{"compound": "the gas-phase dissociative electron attachment e⁻ + SiH2(OH)2 → SiH2(OH) + OH⁻", "method": "ωB97M-V//ωB97X-D3(BJ)", "remark": "not checked against measurements", "thermodynamic energy threshold E_thr at 0 K [eV]": 3.92}
{"compound": "ion-pair process e⁻ + W(CF3)Cl5 → [WCl5]⁻ + [CF3]⁺ + e⁻ (gas phase)", "method": "r²SCAN-D4//ωB97X-D3(BJ)", "remark": "not checked against measurements", "thermodynamic energy threshold E_thr at 0 K [eV]": 7.00}
{"compound": "the gas-phase dissociative electron attachment e⁻ + SnCl(OH) → Sn(OH)⁻ + Cl", "method": "PBE0-D3(BJ)//ωB97X-D3(BJ)", "remark": "not checked against measurements", "thermodynamic energy threshold E_thr at 0 K [eV]": 3.24}
{"compound": "gas-phase dissociative electron attachment e⁻ + Rh(C5Me5)(C2H4) → Rh(C5Me5)⁻ + C2H4", "method": "B2GP-PLYP-D3(BJ)//ωB97X-D3(BJ)", "remark": "not checked against measurements", "thermodynamic energy threshold E_thr at 0 K [eV]": 1.85}
{"compound": "gas-phase ion-pair formation e⁻ + PCl2(NEtMe) → PCl(NEtMe)⁺ + Cl⁻ + e⁻", "method": "r²SCAN-D4//ωB97X-D3(BJ)", "remark": "not checked against measurements", "thermodynamic energy threshold E_thr at 0 K [eV]": 6.46}
{"compound": "SbHCl⁺ + Cl + 2e⁻ channel in electron ionization of gaseous SbHCl2", "method": "r²SCAN-D4//ωB97X-D3(BJ)", "remark": "not checked against measurements", "thermodynamic energy threshold E_thr at 0 K [eV]": 11.87}
{"compound": "gas-phase dissociative electron attachment e⁻ + CrO2H(OiPr) → CrO2H⁻ + OiPr", "method": "B2GP-PLYP-D3(BJ)//ωB97X-D3(BJ)", "remark": "not checked against measurements; the double hybrid and the other functionals disagree", "thermodynamic energy threshold E_thr at 0 K [eV]": 2.17}
{"compound": "Cd⁺ + I + 2e⁻ channel of gas-phase CdI electron ionization", "method": "CCSD(T)//ωB97X-D3(BJ)", "remark": "not checked against measurements", "thermodynamic energy threshold E_thr at 0 K [eV]": 9.82}